Calculated properties

TaPb2ScO6 (#127)
functional: PBEsol
energy relative to the I4/m order: 14.59 meV/atom

TaCrSr2O6 (#124)
functional: LAK
remark: not the ground state; doubtful: it includes the strain energy of another functional's geometry
energy relative to the I4/m order: 32.75 meV/atom